First-principles data

## LaY2LuO6 (P3m1), -0.5% biaxial strain in the (0001) plane
r2SCAN results
lowest Γ-point phonon frequency excluding acoustic modes (imaginary reported as negative): 67.41 cm-1
⟨ε_∞⟩: 4.253
zero-frequency electronic refractive index (directional average): 2.062
refractive index difference n_e − n_o: -0.045

## La3CuSnSe7 (P63, hexagonal), biaxial ε_∥ = +1.2%, (0001) plane
PBEsol results
remark: without LO-TO splitting
highest phonon wavenumber at q = 0 (without LO–TO splitting): 258 cm-1